First-principles data

1. amorphous In-Ga-Zn oxide (In:Ga:Zn = 3:1:1), nearest metal to an H on metal at an O vacancy holding one H (charge -1; with two electrons trapped on metals): HSE06 ΔSCF on r2SCAN geometries (remark: not checked against measurements; a learned potential made the glass; most sites may ionize in a larger cell; some sites include a lasting rearrangement of the glass; most sites are probably less stable than at charge +1) Ga 2p binding energy shift scatter (1σ, 5 sites where the selected atom is Ga) 0.27 eV, In 3d binding energy shift scatter (1σ, 11 sites where the selected atom is In) 0.19 eV
2. amorphous oxide with a metal composition of In:Ga:Zn = 1:2:1, nearest metal to an H on metal at an O vacancy holding two H (charge +2): r2SCAN ΔSCF (remark: not checked against measurements; a learned potential made the glass; some sites include a lasting rearrangement of the glass) Ga 2p binding energy shift scatter (1σ, 4 sites where the selected atom is Ga) 0.17 eV
3. a-InGaZnO<sub>4</sub> (cooling rate 270 K/ps), nearest metal to an H on metal at an O vacancy holding one H (charge -1; with two electrons trapped on metals): HSE06 ΔSCF on r2SCAN geometries (remark: not checked against measurements; a learned potential made the glass; most sites may ionize in a larger cell; some sites aren't minima in HSE06; some sites include a lasting rearrangement of the glass; most sites are probably less stable than at charge +1) Ga 2p binding energy shift scatter (1σ, 14 sites where the selected atom is Ga) 0.24 eV